| compound | symmetry | system | functional | remark | result |
|---|---|---|---|---|---|
| HfO$_2$:Si (Pca2₁, Si on 6.25% of cation sites) | - | ε = 0% (biaxial), (001) film, Hf$_{30}$Si$_2$O$_{64}$ SQS supercell, uniform P reversal along the tetragonal-mediated path | r2SCAN+rVV10 | this method missed its lab check; the tetragonal structure is distorted; real films switch at far lower fields | intrinsic coercive field from the path's steepest slope (forward) 11.3 MV/cm; intrinsic coercive field from the path's steepest slope (backward) 13.6 MV/cm |
| bare (0001) face of ruthenium | - | (cyclopentadienyl)tris(dimethylamido)hafnium adsorbed on a full inhibitor layer of aniline (bound by aniline → C6H6N* + ½ H2; 1.9 per nm²), 1.57 nm² slab cell, gas phase at 10 Pa | transition-state theory on rev-vdW-DF2//r2SCAN+rVV10 | not checked against measurements; with estimated vibrations | log10 of the equilibrium fractional coverage by the intact molecule, ignoring reactions (250 °C) -7.1 |
| monoclinic HfO2 | P21/c | N on O's site, threefold O site, charge -1, no free-carrier scattering, 1e20 defects/cm³, 300 K, relaxation-time approximation | HSE06 (partly with r2SCAN force constants) + T-matrix and Boltzmann transport | the same calculation in r2SCAN missed its lab check on dopants that give free carriers; the defect's scattering is probably a little low; the host's anharmonic force constants fit less well than usual | phonon frequency (below which 50% of the heat is carried) 2.3 THz; phonon mean free path (below which 50% of the heat is carried) 42 nm |
| amorphous indium gallium zinc oxide with an atomic ratio of In:Ga:Zn = 1:2:1 | - | O atom (bonded to 2 Ga and 1 Zn; 3.37 Å from the defect) at interstitial H (charge +1; as a hydroxyl; nearest metals Ga at 2.5 Å, Ga at 2.5 Å, In at 2.6 Å, Ga at 2.9 Å and Ga at 3.3 Å) | HSE06 on r2SCAN geometries | such values missed their lab check; a learned potential made the glass | quadrupole coupling C_Q of ¹⁷O -3.98 MHz |
| an adlayer of atomic Ti on Al-terminated Al3Ti(110) | - | 1.4 nm² cell | RPBE//rev-vdW-DF2 | not checked against measurements; lies above a mixture of thinner and denser layers in rev-vdW-DF2 | mean formation energy per adsorbate (5.7 per nm², against Ti(s)) 0.40 eV; mean formation energy per adsorbate (8.6 per nm², against Ti(s)) 0.31 eV |
| twin boundary on the (10$\bar{1}$3) plane of WC-type TaN | - | - | r2SCAN meta-GGA | - | shortest N-N distance 2.48 Å; shortest N-Ta distance 2.09 Å; shortest Ta-Ta distance 2.80 Å |
| 2H-MoS$_2$ (P63/mmc) with 6.25% of the S atoms replaced by P (2.3×10²¹ cm⁻³) | - | bulk layered compound, periodic impurities in the neutral charge state, lattice vectors from r2SCAN+rVV10 before doping, SOC off | LAK on r2SCAN+rVV10 geometries | the same calculation in HSE06 missed its lab check | optical effective mass along c (undoped host with as many holes in rigid bands) 1.14 m_e; optical effective mass perpendicular to c (undoped host with as many holes in rigid bands) 0.899 m_e |
| isolated C⁰–Ag⁰ atom pair | - | lowest-energy state found, with respect to the isolated atoms | scalar-relativistic MP2 | not checked against measurements | interaction energy (1.6 Å apart) -0.193 eV; interaction energy (1.8 Å apart) -1.386 eV |
| Ru/o-HfO$_2$/Ru stack in short circuit ((001)-oriented Pca2_1 film, (0001)-oriented metal) | - | 8 cation planes thick, hcp Ru strained to fit the film, abrupt single-domain model, polarization counted from cubic fluorite, planes counted from the interface that the polarization points away from | r2SCAN+rVV10 | not checked against measurements; the electrode is strained by up to 6.4% | density of states at the Fermi level in cation plane 1 0.070 per eV per cation; density of states at the Fermi level in cation plane 2 0.0038 per eV per cation; density of states at the Fermi level in cation plane 3 0.00024 per eV per cation; density of states at the Fermi level in cation plane 4 2.1e-05 per eV per cation; density of states at the Fermi level in cation plane 5 5.2e-05 per eV per cation; density of states at the Fermi level in cation plane 6 0.00055 per eV per cation |
| [RhCl(CO)$_2$]2 + H$_2$O$_2$ thermal ALD of Rh on an Rh(111) substrate | - | doses: 10 Pa for 2 s then 100 Pa for 10 s, with 5 s purges | a mean-field microkinetic model on r2SCAN+rVV10//rev-vdW-DF2 (worse than guessing on published processes) | this model missed its lab check; the model has no sink for the precursor's carbon, so any that stays limits growth; no sign that the precursor is stable; the slab's lower magnetic state isn't used | highest temperature of the ALD window (scanned from 50 to 400 °C) 325 °C |
| a single Cu adatom on Ir(111) with a quarter monolayer of O | - | - | GGA-PBEsol | not checked against measurements; the added element's arrangement is assumed | hopping diffusion barrier in the easiest direction 0.331 eV |
| amorphous indium gallium zinc oxide with an atomic ratio of In:Ga:Zn = 4:1:1 | - | O atom (neighbours In at 2.06 Å (which has 5 O), In at 2.13 Å (5 O), In at 2.21 Å (5 O), In at 2.45 Å (5 O); 2.4 Å from the defect) at an O vacancy (charge +2; the missing O was bonded to 2 In and 2 Ga; nearest metals Ga at 2.2 Å, In at 2.3 Å, In at 2.5 Å, Ga at 2.8 Å and Zn at 3.3 Å), spectrum broadened by 1 eV, photon energies calibrated using the experimental ZnO peak | LAK with a full core hole on r2SCAN geometries | such values missed their lab check; a learned potential made the glass; includes a lasting rearrangement of the glass | onset of the O K-edge absorption (where the cross-section reaches 0.25 Mb) 531.39 eV; centroid of the O K-edge absorption (over 528 to 548 eV) 538.13 eV; peak energy of the O K-edge absorption (1st of 4 peaks) 532.8 eV; peak energy of the O K-edge absorption (2nd of 4 peaks) 535.4 eV; peak energy of the O K-edge absorption (3rd of 4 peaks) 541.1 eV; peak energy of the O K-edge absorption (4th of 4 peaks) 543.3 eV |